Calculated properties

| formula | space group | method | lowest plasmon energy (best-conducting or mean polarization) [eV] |
|---|---|---|---|
| cubic LiMgPtAl | F-43m, no. 216 | r2SCAN, for the best-conducting or the mean polarisation | 6.89 |
| orthorhombic LiGe2 | Cmcm, no. 63 | r2SCAN, for the best-conducting or the mean polarisation | 16.07 |